Computed values

[HSE06 on r²SCAN geometries] amorphous InGaZnO4, Ga atom (bonded to 4 O; 3.62 Å from the defect) at an O vacancy (charge 0; the missing O was bonded to 2 In and 1 Zn; nearest metals In at 1.8 Å, In at 1.8 Å, Zn at 2.9 Å, Zn at 3.4 Å and Ga at 3.6 Å) (remark: such values missed their lab check; a learned potential made the glass): NQCC C_Q for Ga-71 = 16.6 MHz
[LAK on r²SCAN geometries] non-crystalline In–Ga–Zn oxide with [In]:[Ga]:[Zn] = 2:2:1, Ga atom (bonded to 5 O at 1.82 to 2.08 Å), pristine, quenched model 7 (remark: such values missed their lab check; a learned potential made the glass): NQCC C_Q for Ga-71 = -13.4 MHz